{"compound": "rhombohedral KRb2Cu3As2", "space_group": "R-3m, rhombohedral", "method": "DFT (r2SCAN)", "formation energy [eV/atom]": -0.35}
{"compound": "trigonal NbSnS2Se2", "space_group": "P-3m1, trigonal", "method": "vdW-DF3-opt1", "formation energy [eV/atom]": -0.68}
{"compound": "orthorhombic Sr2HfO4", "space_group": "Pbam, orthorhombic", "method": "r2SCAN+D3(BJ)", "remark": "doubtful: it includes the strain energy of another functional's geometry", "formation energy [eV/atom]": -3.47}
{"compound": "ZnAl2SeTe3", "space_group": "P1", "method": "DFT (r2SCAN)", "formation energy [eV/atom]": -0.67}
{"compound": "Zn3Ga5", "space_group": "R-3m", "method": "hybrid DFT (HSE06)", "remark": "doubtful: it includes the strain energy of another functional's geometry", "formation energy [eV/atom]": 0.06}
{"compound": "tetragonal AuAs", "space_group": "I4/mmm, tetragonal", "method": "vdW-DF3-opt2", "formation energy [eV/atom]": 0.11}
{"compound": "tetragonal LaIrAl5", "space_group": "P4/mmm, tetragonal", "method": "PET-OMAD-S (machine-learned potential)", "formation energy [eV/atom]": -0.56}
{"compound": "monoclinic Mg2BeO3", "space_group": "Cc, monoclinic", "method": "DFT-PBEsol", "formation energy [eV/atom]": -2.61}
{"compound": "Na2ScSbS4", "space_group": "P2/m", "method": "DFT (r2SCAN)", "formation energy [eV/atom]": -1.40}
{"compound": "trigonal BaCu2S2", "space_group": "P-3m1, trigonal", "method": "DFT-PBEsol", "formation energy [eV/atom]": -0.94}
{"compound": "cubic Be3ZnSe4", "space_group": "P-43m, cubic", "method": "AM05", "formation energy [eV/atom]": -0.72}
{"compound": "monoclinic HgZn3Te4", "space_group": "Cm, monoclinic", "method": "PET-OMAD-S (machine-learned potential)", "formation energy [eV/atom]": -0.32}
{"compound": "tetragonal LaPtSn2Si", "space_group": "I4mm, tetragonal", "method": "hybrid DFT (HSE06)", "formation energy [eV/atom]": -0.78}
{"compound": "orthorhombic Pt5Ag", "space_group": "Cmmm, orthorhombic", "method": "SCAN+rVV10", "remark": "doubtful: it includes the strain energy of another functional's geometry", "formation energy [eV/atom]": 0.02}
{"compound": "triclinic Na2YAgI2Br4", "space_group": "P1, triclinic", "method": "DFT-PBEsol", "formation energy [eV/atom]": -1.47}
{"compound": "rhombohedral K3Ag3P2", "space_group": "R-3m, rhombohedral", "method": "PBEsol+SOC", "remark": "doubtful: it includes the strain energy of another functional's geometry", "formation energy [eV/atom]": -0.32}